Task: estimate the TASK result for V_O near the Al$_{2}$O$_{3}$/GaAs(001) interface (As-terminated GaAs) (d = 1.8 Å from interface 1 (upper As-terminated GaAs(001)/a-Al$_{2}$O$_{3}$ interface) into amorphous Al$_{2}$O$_{3}$, coordinated by 3 Al) (remark: one site in one model; shallow levels aren't counted).
Answer: stable charge with the Fermi level at the VBM of GaAs 0.00 e and stable charge with the Fermi level at the CBM of GaAs -2 e